Simulation summary

- MgPt2Sb in Fm-3m, (110) surface: r2SCAN meta-GGA workfunction 4.36 eV